Simulation summary

We ran DFT-LDA on a substitutional aluminum impurity at the boron site in TiB (Pnma) (1/16 substitution) and found that its DOS within ~0.4 eV of EF is 0.559 states/eV per atom.